Crystal & Space group & Functional & Mass per unit volume [g/cm^3] & Mean nearest-neighbour distance [angstrom] & Lattice constant a [angstrom] & b lattice parameter [angstrom] & c [angstrom] & Average nearest-neighbor distance at the 11-coordinate Ca site [angstrom] \\
\hline
Ca$_2$BiNbO$_6$ & Amm2, orthorhombic & DFT (r2SCAN) & 3.778 & 2.001 & 7.421 & 5.958 & 9.505 & 3.113 \\